Computed values

Formula; Symmetry; Case; Theory; Result
P; P-1; (010) surface; r2SCAN+rVV10; surface energy 0.15 J/m2
rhombohedral InGeTe3; #148; wavelength: 980, thickness: 1500, diameter: 20, bias: 2, gap: HSE06, bands: hse06; a photodiode's simulation (drift-diffusion, with HSE06's gap and carriers and r2SCAN+rVV10's spectrum); "photodiode bandwidth 11.69 GHz; quantum efficiency at 980 nm 84 %; bandwidth-efficiency product 9.84 GHz; saturation current density 2060.4 A/cm²"